First-principles data

a 6-atom Au cluster on bare InP(110), lowest heaped or upright form by r2SCAN+rVV10 → shortest Au-Au distance within the cluster 2.61 Å, shortest distance to a surface P atom 2.27 Å, net Bader charge on the cluster -0.85 e, net Hirshfeld spin moment on the cluster 0.0 μB, adhesion energy against the free cluster frozen in this shape (positive if bound) 7.10 eV